compound; symmetry; case; method; remark; net spin moment of the cell [μB]; largest spin moment on one atom [μB]
rhombohedral CaBiO3; R3; Na(Ca) defect (site 2 of 2), 12.5% Na; r²SCAN+D3(BJ); -; 0.999; 0.068
orthorhombic ZnSiN2; Pna21; Ru substituting for Zn, 25% Ru; r²SCAN+D3(BJ); -; 2; 1.278
ScAlO3 perovskite; Pnma; Ti substituting for Sc, 1 in 8; DFT-PBEsol; -; 1; 0.753
orthorhombic K2TiO3 (potassium metatitanate); Cmcm; Ti-site vanadium, 1 in 6; DFT-r2SCAN; -; 1; 0.760
rhombohedral MnCr2SnO6; R3; Bi(Mn) defect, 1 in 4; GAM; -; 9.999; 4.509
orthorhombic Ag3PS4 (silver tetrathiophosphate); Pmn2_1; Co(Ag) defect (site 2 of 2), 1 in 12; DFT-PBEsol; -; 2; 1.589
wurtzite-stannite MgCu2SiS4; -; Sb(Si) defect, 1 in 4; optPBE-vdW; -; 0.986; 0.122
triclinic SiO2 (silicon dioxide); P1; C(O) defect (site 3 of 8), 1 in 32; DFT-PBEsol; -; 2; 1.000
orthorhombic ordered Mg0.875Zn0.125O; Pmmm; N(O) defect (site 1 of 4), 1 in 16; MS-PBEl; -; 0.999; 0.505
HfSnS4; P3m1; La substituting for Hf (site 1 of 2), 1 in 6; r²SCAN+rVV10; doubtful; 0.375; 0.096
2H-silver aluminum oxide; -; Pt(Ag) defect, 1 in 8; SCAN+rVV10; doubtful; 0.254; 0.098
trigonal ordered In0.25Al0.75P0.25As0.75; P3m1; V(As)⁰ defect (site 2 of 3), 32-atom cell; DFT-HSE06; doubtful; 0.500; 0.040